HSE06 on r2SCAN geometries gives an O atom (bonded to 3 In and 1 Zn; 3.68 Å from the defect) at an O vacancy (charge 0; the missing O was bonded to 1 In, 1 Ga and 1 Zn; nearest metals Ga at 1.5 Å, In at 1.9 Å, Zn at 3.0 Å, Zn at 3.4 Å and Zn at 3.7 Å) in amorphous InGaZnO4 of low density (5.24 g/cm³) (remark: such values missed their lab check; a learned potential made the glass) a ¹⁷O quadrupolar coupling constant C_Q of 3.94 MHz.